Q: What does r2SCAN+rVV10 give for CsGdSiS₄ (P2₁2₁2₁, orthorhombic) (at a temperature of 300 K)?
A: The median speed (heat carriers along the best direction) is 1.2 km/s and the median lifetime (heat carriers along the best direction) is 7.9 ps.

Task: estimate the r2SCAN+rVV10 result for Y₃In₃TiS₈ (R3̄m, rhombohedral) (at a temperature of 300 K).
Answer: median speed (heat carriers along the worst direction) 0.91 km/s and median lifetime (heat carriers along the worst direction) 1.1 ps

Task: estimate the r2SCAN result for β-zinc molybdate (at a temperature of 300 K).
Answer: median speed (heat carriers along the worst direction) 1.7 km/s and median lifetime (heat carriers along the worst direction) 3.3 ps

Task: estimate the r2SCAN result for potassium metatitanate (Cmcm, orthorhombic) (at a temperature of 300 K).
Answer: median speed (heat carriers along the worst direction) 2.2 km/s and median lifetime (heat carriers along the worst direction) 1.6 ps